Computed values

low quartz (SiO₂), S_{O} defect
functional: PBE0
donor level (0/+) above E_v: 1.94 eV

CuInSeS in Cc, no. 9, Co_{Cu} defect
functional: r2SCAN with HSE06 band edges
remark: further charges may be stable
number of singly occupied orbitals in the +1 charge state: 3
number of singly occupied orbitals in the 0 charge state: 2